First-principles data

intermediate in the aqueous oxidation of the Si-Ge bond of SiH(GeH3)(OH)-GeH3 (a cluster model of SiGe) by H2O2 with HCl, 3 further explicit waters, etchant at 1 mol/L, its parts already together, multistep oxidation; at this point: adduct by ωB97M-V/SMD//B3LYP-D4 => Si-Ge Wiberg bond order (bond to the leaving group) 0.97, intrinsic atomic orbital charge on the central Si 0.69 e, intrinsic atomic orbital charge on the leaving Ge 0.23 e
second transition state for Si–Ge bond cleavage by aqueous F⁻ in the SiGe cluster model Si(GeH₃)(OH)F-GeH₃, 3 further explicit waters, etchant at 1 mol/L, associative path; at this point: Si-Ge breaks by ωB97M-V/SMD//B3LYP-D4 => Si-Ge Wiberg bond order (bond to the leaving group) 0.20, intrinsic atomic orbital charge on the central Si 1.58 e, intrinsic atomic orbital charge on the leaving Ge -0.33 e